Simulation summary

| Compound | Space group | Case | Functional | Remark | Result |
|---|---|---|---|---|---|
| monoclinic HfO2 | P2_1/c | F_O-In_Hf, charge -1, spin 1/2, on the O site with 3 Hf at a mean 2.08 Å, about C1 symmetry, nucleus: O with 2 Hf at 1.97 to 2.06 Å and 1 In at 2.16 Å, 2.16 Å from the atom with the most spin | HSE06 | this charge is never the stable one | ¹⁷O principal hyperfine coupling constant (smallest in magnitude) -78.0 MHz; intermediate-magnitude principal value of the ¹⁷O hyperfine tensor -78.5 MHz; oxygen-17 hyperfine interaction tensor eigenvalue farthest from zero -96.7 MHz; core spin-polarisation contribution to A_iso(¹⁷O) 3.60 MHz |
| Ge-I | - | In_Ge-S_Ge, at the measured lattice, charge 0, spin 1/2, about C3v symmetry, nucleus: Ge with 4 Ge at 2.45 Å, 6.1 Å from the atom with the most spin, mean of 6 alike | HSE06 | the cell is far too small for this state; sensitive to the k-mesh; the isotropic part lacks core polarization | ⁷³Ge isotropic HF parameter a -17.5 MHz; ⁷³Ge dipolar hyperfine constant T (A∥ = a_iso + 2T) -0.44 MHz |
| gas-phase protolysis Ru(CH2CHCH2)2(cod) + HI → Ru(CH2CHCH2)(cod)I + CH3CHCH2 | - | cod: 1,5-cyclooctadiene | r²SCAN-D4//ωB97X-D3(BJ) | the same calculation in ωB97M-V missed its lab check on transition metals' reaction enthalpies | Δ_rH(298 K) -33.7 kJ/mol |
| wurtzite-phase Al0.86B0.14N (0001) layer between two grounded Mo-terminated MoN (0001) contacts | - | film 8 cation planes thick, ordered alloy with zigzag chains of the rarer cation, NiAs-type MoN electrodes strained to fit it, single polarization domain | HSE06 band edges on the r²SCAN+rVV10 line-up | this method missed its lab check; the electrode is strained by up to 6.4%; an interface reacted | electron SBH at the interface on the tail side of the polarization vector 2.49 eV; E_C − E_F at the interface that the polarisation points towards 2.67 eV; p-type SBH (polarization away from the interface) 3.38 eV; p-type Schottky barrier with polarisation pointing towards the interface 3.20 eV |
| TS1 structure on the aqueous-phase pathway for Si–O scission of Si(OH)3-OSi(OH)2F (a molecular model of SiO2) by the OH⁻ anion | - | 3 further explicit waters, etchant at 1 mol/L, associative path; at this point: Si-O forms and 2 H transfers | ωB97M-V/SMD//B3LYP-D4 | - | Wiberg bond index of the Si–O bond to the leaving group 0.66; IAO-derived charge of the silicon center 1.88 e; charge of the departing O atom in the intrinsic atomic orbital basis -1.03 e; Si-O WBO (bond being formed) 0.44 |
| single F atom on suspended graphene containing a Stone–Wales defect | - | - | r²SCAN+rVV10 | r2SCAN+rVV10 missed the one such barrier measured; bonds of the sheet break open | saddle-point energy for passage through the sheet relative to the isolated atom 3.13 eV; relative energy at the transition state for passing through the sheet (reference ½ F2) 3.97 eV; transition-state energy for passing through, relative to an adatom on the pristine sheet 4.64 eV |
| fluorine in-diffusion at the Ni-terminated δ-Ni2Si(100) surface | - | b < a < c, 1.9 × 10¹⁴ cm⁻² F, initial state the most stable surface site, final state the most stable site up to 2.15 Å deep | r²SCAN+rVV10 + harmonic transition-state theory on rescaled rev-vdW-DF2 geometries and vibrations | not checked against measurements; rough, as the saddle is mainly a motion of other atoms; the saddle leads to a state with a displaced host atom | log₁₀(k/s⁻¹) at 200 °C -29.6; log₁₀(k/s⁻¹) at 300 °C -22.3; log₁₀(k/s⁻¹) at 400 °C -17.2 |
| vacuum-separated Hf0.5Zr0.5O2 (101) slab containing 6 cation planes and constructed from the tetragonal structure (space group P42/nmc) | - | indexed on a 3.6 × 3.6 × 5.2 Å cell, Hf and Zr in alternate planes, with 2 H2O taken up on each face, doped with 2 La for Hf and 1 O vacancy per 45 Å² cell, dopants in the outermost cation layer at the face with the higher vacuum level before doping | one-shot HSE06 on r²SCAN+rVV10 orbitals and geometries | not checked against measurements; includes a lasting rearrangement of the host | solution energy (hexagonal La2O3 consumed, monoclinic HfO2 formed) -0.699 eV per La |